r²SCAN run on β-Ga2O3 (C2/m) with Mn on 4.17% of the Ga sites (1.6×10²¹ cm⁻³), periodic array of neutral dopants, site beside 6 O, at the undoped r2SCAN lattice, site symmetry m (remark: not checked against measurements; another form is close in energy, and other methods may prefer it) finished: average Mn nearest-neighbor distance = 2.020 Å, minimum nearest-neighbour distance of Mn = 1.898 Å, maximum nearest-neighbor (NN) distance d_max of Mn = 2.138 Å, Mn offset from the regular lattice position = 0.02 Å, net magnetic moment per dopant = 4 μ_B, mean radius R1 of the replaced atom's first coordination shell in the dopant-free host = 1.998 Å
r²SCAN+rVV10 run on Mn-substituted 2H-WSe2 (P63/mmc, 4.17% of W replaced, N_Mn = 6.7×10²⁰ cm⁻³), bulk layered crystal, periodic array of neutral dopants, at the undoped r2SCAN+rVV10 lattice, site symmetry mm2 (remark: not checked against measurements; another form is close in energy, and other methods may prefer it) finished: average Mn nearest-neighbor distance = 2.455 Å, minimum nearest-neighbour distance of Mn = 2.430 Å, maximum nearest-neighbor (NN) distance d_max of Mn = 2.467 Å, Mn offset from the regular lattice position = 0.12 Å, net magnetic moment per dopant = 1 μ_B, mean radius R1 of the replaced atom's first coordination shell in the dopant-free host = 2.533 Å